First-principles data

Q: What does mBEEF give for Mg6SSeTe4 (P3m1) (+3.38% shear strain between [0001] and [11-20])?
A: The computed minimum vertical band gap is 2.687 eV.

Q: What does GW (G0W0 from HSE06) give for C2H4N4 (P21/c) (at 0.5 GPa)?
A: The computed minimum vertical band gap is 7.889 eV.

Task: estimate the HSEsol result for the strontium aluminum zirconium oxide SrAl₂ZrO₆ (P4/mmm).
Answer: computed minimum vertical band gap 3.744 eV

Task: estimate the DD-PBE0 result for ordered Cd₀.₇₅Hg₀.₂₅S (Amm2) (-0.75% biaxial strain in the (010) plane).
Answer: computed minimum vertical band gap 1.637 eV and median optical transition energy E_med 6.275 eV

Task: estimate the WC result for potassium hexafluoroantimonate (Fm-3m).
Answer: computed minimum vertical band gap 5.297 eV

Q: What does LAK give for Cd₅HgS₃Te₃ (Cm) (+1.6% biaxial strain in the (001) plane)?
A: The computed minimum vertical band gap is 0.868 eV.

Q: What does QSGW give for the indium lead zirconium oxide In₂PbZrO₆ (R3)?
A: The computed minimum vertical band gap is 4.994 eV and the median optical transition energy E_med is 9.134 eV.

Q: What does HSE06+D3 give for C₄H₆O₂ (Fdd2)?
A: The computed minimum vertical band gap is 6.426 eV.